Computed values

* TiCrSb2, (10-10) thin film, ≈14 Å thick, Sb → As substitution at the outermost Sb sites: PBEsol net moment 0.6 μB per atom
* orthorhombic FeCoB (Pbcm), (010) surface, 10.1-Å-thick slab: PBE net moment 1.1 μB per atom
* face-centered cubic cobalt: BLYP net moment 1.6 μB per atom [measured: saturation moment per atom = 1.7 μB (fcc, approximate value)]
* orthorhombic Li2CuO2 (lithium cuprate) (Immm), (010) surface, 3.6-Å-thick slab: LDA net moment 0.2 μB per atom
* trigonal Mn2VSbTe5 (P3m1), 2D sheet, 1L: PBE+D3(BJ) net moment 1.3 μB per atom
* orthorhombic WMoIrCo5 (Amm2): PBEsol net moment 0.2 μB per atom
* TiGaCl6 (R3): PBEsol net moment 0.1 μB per atom
* CrMn3O8 (R-3m), sheet, 1 layer: PBE+D3(BJ) net moment 0.9 μB per atom
* IrPt, (010) thin film, ≈8 Å thick, Ir → Ni substitution at the outermost Ir sites: PBEsol net moment 0.1 μB per atom
* cubic Ti3VCo8Sn4 (Pm-3m): WC (remark: doubtful: the smearing may have much effect on the result) net moment 0.5 μB per atom
* FeCoB2 (Pmn21): r2SCAN net moment 0.3 μB per atom
* orthorhombic RhCo2 (Immm), (001) surface, 15.4-Å-thick slab: PBEsol net moment 1.4 μB per atom
* L12 CoPd3, (111) surface, 8.9-Å-thick slab: LDA (VWN) net moment 0.8 μB per atom
* orthorhombic MnCoPtNi (Pmm2): PBEsol net moment 1.5 μB per atom
* orthorhombic CrSnO4 (Cmmm): PBEsol+U net moment 0.3 μB per atom
* cubic Fe3Sn (Fm-3m), (110) surface, 6.3-Å-thick slab: r2SCAN net moment 2.0 μB per atom